Computed values

Calculations on PdCu4Zn15 (space group P4/mmm, tetragonal) with DFT-r2SCAN yield a spectral width of the hyperbolic regime of 0.00 eV and an interband ε2 averaged over 800–2500 nm of 24.